First-principles data

1. LiPtIn2 (Fm-3m), neutral In vacancy, 32-atom cell: revTPSS DOS near EF (about ±0.4 eV) 0.287 states/eV per atom